Q: What does hybrid DFT (HSE06) give for $\mathrm{Au_{Si}}$–$\mathrm{Ge_{Si}}$ in diamond cubic Si in Fd$\bar{3}$m (charge +1, spin 1, about Cs symmetry, nucleus: Ge with 3 Si at 2.39 to 2.40 Å and 1 Au at 2.57 Å, part of the defect, 2.57 Å from the atom with the most spin) (remark: the ground state is unsure)?
A: The net spin on the atom (in its Voronoi cell) is 0.032 electrons, the net s spin on the atom (in its PAW sphere) is -0.001 electrons, the net p spin on the atom (in its PAW sphere) is 0.009 electrons and the net d spin on the atom (in its PAW sphere) is 0.005 electrons.

Task: estimate the TASK result for a Si dangling bond (backed by three Si, a centre of the Pb family) with Al in place of the Si near the interface of SiO$_{2}$ on Si(001), model 3 (0.9 Å into the Si from interface 1) (remark: one site in one model; one charge is only metastable; the same calculation in HSE06 missed its lab check).
Answer: transition level above valence band of Si (0/-1) 1.15 eV

Q: What does r2SCAN on r2SCAN+rVV10 geometries give for As-substituted γ-InSe (R3m, 2% As on the Se site, 3.4×10²⁰ cm⁻³) (bulk layered crystal, periodic array of neutral dopants, site beside 3 In (in its layer's lower half, along z), at the undoped r2SCAN+rVV10 lattice, site symmetry 3m) (remark: the same calculation in HSE06 missed its lab check; another form is close in energy, and other methods may prefer it)?
A: The change from spin-orbit coupling in the optical effective mass (undoped host with as many holes in rigid bands) is 1 %.

Task: estimate the r2SCAN on HSE06 geometries result for Mo on In's site next to N on O's site in bixbyite In2O3 in Ia-3 (charge +1, spin 1/2, on the In site with 6 O at a mean 2.19 Å, about C1 symmetry, nucleus: Mo with 1 N at 1.76 Å and 5 O at 1.99 to 2.21 Å, part of the defect and with the most spin) (remark: not checked against measurements).
Answer: quadrupole coupling eQVzz/h of ⁹⁵Mo -2.38 MHz

Q: What does PBEsol on HSE06 geometries give for Mo on Zr's site in monoclinic ZrO2 in P21/c (charge -1, spin 3/2, about C1 symmetry, nucleus: Zr with 7 O at 2.06 to 2.27 Å, 3.18 Å from the atom with the most spin) (remark: hardly checked against measurements for such a metal; the isotropic part is numerically unsure by about 3 MHz; the isotropic part lacks core polarization)?
A: The isotropic ⁹¹Zr hyperfine coupling a is -5.13 MHz.

Task: estimate the optB86b-vdW on r2SCAN geometries result for the $\mathrm{Li_{Si}}$ defect in IrSi in Pnma (rich limits set by the pure elements or spontaneous vacancies, ignoring other compounds) (remark: not checked against measurements).
Answer: solution energy (Ir-rich, Li from bulk Li) 0.56 eV and solution energy (Si-rich, Li from bulk Li) 1.86 eV

Task: estimate the optB88-vdW//rev-vdW-DF2 result for the reaction Ni(EtCp)2* → Ni(cyclo[C(CHCH3)CHCHCHCH])(EtCp)* + H* on Ni/Si-terminated NiSi(111) precovered with 7.8 Ni per nm² (1.54 nm² cell) (remark: the same calculation in rev-vdW-DF2 missed its lab check on clean surfaces' barriers; an adsorbate's ring lies on the surface, and has nearly left its metal).
Answer: activation barrier from the adsorbed reactant 0.76 eV

Task: estimate the RPBE//rev-vdW-DF2 result for CH$_{3}$CH$_{2}$OH* dissociating to CH$_{2}$CH$_{2}$OH* + H* on Ru(0001) at 1.9 chd/nm² (1.59 nm² cell, chd: 1,3-cyclohexadiene) (remark: the reactant is unbound in this method, so this means little).
Answer: activation barrier from the adsorbed reactant 1.13 eV

Task: estimate the ωB97X-D3(BJ) result for the gas-phase ligand exchange Zn(C2H5)2 + Al(N(CH3)2)3 → Zn(N(CH3)2)(C2H5) + Al(N(CH3)2)2(C2H5).
Answer: Zn-C distance (reacting bond in the first reactant) 1.96 Å, Zn-C Mayer bond order (reacting bond in the first reactant) 0.97, Hirshfeld charge on the Zn in the first reactant 0.48 e, Al-N distance (reacting bond in the second reactant) 1.78 Å, Al-N Mayer bond order (reacting bond in the second reactant) 1.11 and Hirshfeld charge on the Al in the second reactant 0.58 e

Q: What does r2SCAN molecular dynamics give for one impact of a neutral 50 eV Ar atom on (2×1) O overlayer of 0.5 ML coverage on Mo(110), O in threefold hollows (incident along the normal, aimed at a point 0.1 Å from the highest atom, which is O, on a line that passes 0.10 Å from O 1.1 Å above the top and 1.65 Å from Mo at the top, slab at 0 K, depths below the host's highest atom, negative above it) (remark: one trajectory, not a mean)?
A: The depth of the projectile (at 36.9 fs) is -1.15 Å, the depth of the projectile (at 70.3 fs) is -1.68 Å, the depth of the projectile (at 93.5 fs) is -2.29 Å, the depth of the projectile (at 115.3 fs) is -2.89 Å and the depth of the projectile (at 138.9 fs) is -3.55 Å.

Task: estimate the PW6B95-D3(BJ)//ωB97X-D3(BJ) result for the gas-phase protolytic ligand exchange Si(CH$_{3}$)$_{2}$(N(CH$_{3}$)$_{2}$)(OCH$_{3}$) + CH$_{3}$OH → Si(CH$_{3}$)(N(CH$_{3}$)$_{2}$)(OCH$_{3}$)$_{2}$ + CH$_{4}$.
Answer: reaction enthalpy at 298 K -120.8 kJ/mol

Q: What does hybrid DFT (HSE06) give for (Y, Mo) co-doped monoclinic Hf$_{0.5}$Zr$_{0.5}$O$_{2}$ (P21/c) with 12.5% Y and 6.25% Mo on the cation sites (stress-free, one quasi-random Hf13Zr13Y4Mo2O64 cell)?
A: The mean static permittivity (at fixed strain) is 20.3, the lowest principal static permittivity (at fixed strain) is 15.8, the middle principal static permittivity (at fixed strain) is 21.2 and the highest principal static permittivity (at fixed strain) is 23.8.

Q: What does r2SCAN with a full core hole give for an O atom (neighbours Zn at 1.95 Å (which has 4 O), Zn at 1.99 Å (4 O), In at 2.14 Å (5 O), In at 2.52 Å (6 O); 3.9 Å from the defect) at an O vacancy (charge +2; the missing O was bonded to 4 In; nearest metals In at 2.3 Å, In at 2.4 Å, In at 2.5 Å, In at 2.8 Å and Zn at 3.4 Å) in amorphous ternary oxide containing indium and zinc in a mole ratio of 2 to 1 (1 eV broadening, energy scale calibrated to ZnO's measured peak) (remark: such values missed their lab check; a learned potential made the glass)?
A: The onset of the O K-edge absorption (where the cross-section reaches 0.25 Mb) is 531.43 eV, the centroid of the O K-edge absorption (over 528 to 548 eV) is 538.40 eV, the peak energy of the O K-edge absorption (1st of 3 peaks) is 533.1 eV, the peak energy of the O K-edge absorption (2nd of 3 peaks) is 538.2 eV and the peak energy of the O K-edge absorption (3rd of 3 peaks) is 543.5 eV.

Task: estimate the r2SCAN-D4/SMD//B3LYP-D4 with 12 explicit outer waters result for the aqueous half-reaction [Ce(C6H5O7)(H2O)5]⁺ + H2O + e⁻ ⇌ [Ce(C6H5O7)(H2O)6] (ligand, in any protonation state: citrate) (remark: the method's mean absolute error on like measurements is 0.30 V; Ce's f orbital was held fixed, which can move it by several kJ/mol).
Answer: standard reduction potential vs SHE 0.40 V

Task: estimate the optB88-vdW//rev-vdW-DF2 result for the reaction W((CH3)3CN)2(N(CH3)2)2(g) + 5/2 SiH3Cl(g) → WSi2(s) + 2 CH3C(CH2)CH3(g) + 2 CH3NCH2(g) + 1/2 SiCl2(g) + 2 H2(g) + 3/2 HCl(g) + 2 NH3(g) (remark: this method missed its lab check, putting depositions too far uphill).
Answer: electronic reaction energy 3.86 eV, reaction free energy with each gas at 1 bar (200 °C) -0.84 eV, reaction free energy with each gas at 1 bar (300 °C) -1.75 eV and reaction free energy with each gas at 1 bar (400 °C) -2.67 eV

Task: estimate the DD-PBE0 on HSE06 geometries result for $\mathrm{Nb_{Hf}}$–$\mathrm{Zr_{Hf}}$ in monoclinic HfO$_{2}$ in P2$_{1}$/c (charge 0, spin 1/2, about C1 symmetry, nucleus: Hf with 7 O at 2.05 to 2.25 Å, 3.45 Å from the atom with the most spin).
Answer: net spin on the atom (in its Voronoi cell) 0.004 electrons

Task: estimate the DFT (r2SCAN) result for an O atom (bonded to 4 In; 3.43 Å from the defect) at an O vacancy (charge 0; the missing O was bonded to 4 In; nearest metals In at 1.8 Å, In at 1.9 Å, In at 2.4 Å, In at 2.5 Å and Ga at 3.5 Å) in amorphous ternary oxide containing indium and gallium in a mole ratio of 2 to 1 (remark: not checked against measurements; a learned potential made the glass; with the core hole its sign may differ).
Answer: initial-state O 1s binding-energy shift (relative to its element's mean in the defect-free film) -0.18 eV and initial-state O 1s binding-energy shift (relative to the same atom without the defect) -0.16 eV

Task: estimate the hybrid DFT (HSE06) result for $\mathrm{S_{N}}$–$\mathrm{Zn_{Ga}}$ in wurtzite GaN in P6$_{3}$mc (in its lowest form at each charge) (remark: not checked against measurements).
Answer: relaxation volume (charge 0) 13.3 Å³, slope of the formation energy with tensile biaxial strain in the (001) plane (charge 0) -241 meV/%, slope of the formation energy with tensile strain under uniaxial stress along [100] (charge 0, minimum over orientations) -87 meV/% and slope of the formation energy with tensile strain under uniaxial stress along [100] (charge 0, maximum over orientations) -79 meV/%

Task: estimate the r2SCAN with HSE06 band edges + a polaron self-interaction correction result for the $\mathrm{Pt_{i}}$ defect in cubic SrTiO$_{3}$ (in the growth that favours it most, with chemical potentials relative to the elements of 0 eV for Pt) (remark: a lower state may be missing; not checked against measurements).
Answer: formation energy with Fermi level at valence band top (charge +1) 3.20 eV

Q: What does DFT (r2SCAN) give for $\mathrm{N_{O}}$–$\mathrm{V_{Zn}}$ in wurtzite ZnO (charge -2, Cs symmetry, atom: the defect's N, with 3 Zn as neighbours)?
A: The on-site force constant (stiffest axis, with all other atoms held) is 20.0 eV/Å², the on-site force constant (middle axis, with all other atoms held) is 18.9 eV/Å² and the on-site force constant (softest axis, with all other atoms held) is 4.73 eV/Å².

Task: estimate the PBE0-D3(BJ) on r2SCAN+rVV10 geometries result for the reaction Ta-O + HBr → Ta-Br + H-O of one molecule with one Ta-O bond in amorphous Ta2O5 (at one 1.89 Å bond picked for a low transition state, with the attacked Ta bonded to 5 O, and the leaving O to 2 Ta at an angle of 160° to the bond) (remark: a learned potential made the glass; the molecule splits at another bond first; the attacked bond doesn't fully break).
Answer: theoretical gap of the cell at Γ (in the product) 4.60 eV

Q: What does DFT (r2SCAN) give for a Ga atom (bonded to 5 O; 2.38 Å from the defect) at interstitial H (charge -1; as a hydroxyl; nearest metals Ga at 2.3 Å, Ga at 2.3 Å, Ga at 2.4 Å, Ga at 2.5 Å and Ga at 2.9 Å) in Ga$_{2}$O$_{3}$ in the amorphous phase (remark: not checked against measurements; a learned potential made the glass; metals trap two of the electrons; includes a lasting rearrangement of the glass; without the cell's charged background, about 0.2 eV higher per unit of positive charge; with the core hole its sign may differ)?
A: The initial-state Ga 1s binding-energy shift (relative to its element's mean in the defect-free film) is 0.09 eV and the initial-state Ga 1s binding-energy shift (relative to the same atom without the defect) is 0.04 eV.

Q: What does DFT (PBEsol) give for polar orthorhombic (Pca21) ZrO2 with Y on 6.25% of the cation sites and Cl on 3.12% of the anion sites (stress-free, one quasi-random Zr30Y2O62Cl2 cell, uniform polarization reversal through the tetragonal structure) (remark: the same calculation in r2SCAN+rVV10 missed its lab check; real films switch at far lower fields)?
A: The intrinsic coercive field from the path's steepest slope (forward) is 12.2 MV/cm and the intrinsic coercive field from the path's steepest slope (backward) is 9.4 MV/cm.

Q: What does ωB97M-V//ωB97X-D3(BJ) give for the gas-phase protolysis SiClI3 + HI → SiI4 + HCl (remark: this method missed its lab check on activation energies)?
A: The activation enthalpy at 298 K (from separated reactants, singlet path) is 179.9 kJ/mol.